First-principles data

Task: estimate the SevenNet-0 (machine-learned potential) result for rhombohedral BiVCl$_{6}$ (space group R-3) (uniaxial [0001] strain of +2%).
Answer: energy relative to the unstrained cell 0.919 meV/atom and uniaxial stress, positive in tension 0.540 GPa

Q: What does PET-OMAD-S (machine-learned potential) give for Ag2Cd2InGa (space group Pm) (+3.6% biaxial strain in the (001) plane)?
A: The energy relative to the unstrained cell is 10.28 meV/atom and the mean in-plane stress, positive in tension is 2.200 GPa.

Q: What does GAM give for triclinic Cs$_{4}$Tl$_{4}$Te$_{4}$SeS (space group P-1) (under biaxial strain of -2.25% in the (001) plane)?
A: The energy relative to the unstrained cell is 2.935 meV/atom and the mean in-plane stress, positive in tension is -0.419 GPa.

Task: estimate the r2SCAN+rVV10 result for rhombohedral B$_{3}$N$_{2}$As (space group R32) (under biaxial strain of -0.75% in the (0001) plane).
Answer: energy relative to the unstrained cell 1.804 meV/atom and mean in-plane stress, positive in tension -2.950 GPa

Q: What does r2SCAN meta-GGA give for rhombohedral Ag$_{2}$CuAl$_{4}$ (space group R3m) (under biaxial strain of -2% in the (0001) plane)?
A: The energy relative to the unstrained cell is 7.680 meV/atom and the mean in-plane stress, positive in tension is -3.923 GPa.

Task: estimate the r2SCAN meta-GGA result for NbRuFeIn (space group F-43m) (-1.5% biaxial strain in the (001) plane).
Answer: energy relative to the unstrained cell 7.935 meV/atom and mean in-plane stress, positive in tension -5.625 GPa

Task: estimate the HISS result for Ge4Si7C (space group P3m1) (+1.5% biaxial strain in the (0001) plane, other dimensions held).
Answer: energy relative to the unstrained cell 6.561 meV/atom and mean in-plane stress, positive in tension 3.561 GPa

Task: estimate the PET-MAD-S 1.6 (machine-learned potential) result for cubic Si (space group Pm-3m) (under biaxial strain of +2.25% in the (001) plane).
Answer: energy relative to the unstrained cell 12.37 meV/atom and mean in-plane stress, positive in tension 5.278 GPa